At the GGA-PBEsol level, MgCdZn2O4 (P-42m, No. 111) shows a bulk elastic modulus of 127 GPa. According to GGA-PBEsol, Cs2SnCl2I2 (I4/mmm) has a bulk elastic modulus of 16 GPa. At the PET-OMAD-S (machine-learned potential) level, BaSb (P-6m2, No. 187) shows a bulk elastic modulus of 29 GPa. At the SevenNet-l3i5+D3(BJ) (machine-learned potential) level, AlGaO2Cl2 (Pmm2, No. 25) shows a bulk elastic modulus of 43 GPa. At the GGA-PBEsol level, PbSn4Se5 (R-3m, No. 166) shows a bulk elastic modulus of 55 GPa. According to GGA-PBEsol, Sn2HfSiO8 (C2/m, No. 12) has a bulk elastic modulus of 213 GPa. At the PET-OMat-S (machine-learned potential) level, BaYCa2Pt (P4/mmm) shows a bulk elastic modulus of 31 GPa. According to PET-OMAD-S+D3(BJ) (machine-learned potential), BiSb3Se6 (Pm, No. 6) has a bulk elastic modulus of 49 GPa. According to HSE, Ba2Sr2CuPdO4Se2 (I-4m2, No. 119) has a bulk elastic modulus of 70 GPa. At the GGA-PBEsol level, CaSrSTe (R3m, No. 160) shows a bulk elastic modulus of 46 GPa. According to PET-MAD-S 1.6 (machine-learned potential), Rb4TlF5 (I4) has a bulk elastic modulus of 30 GPa. According to rVV10, HfWSSe3 (P3m1, No. 156) has a bulk elastic modulus of 46 GPa.